{"compound": "Ba2Er2O5", "space_group": "C2/m", "method": "PBEsol", "Er-site bond length averaged over the 6 nearest neighbours [Å]": 2.293}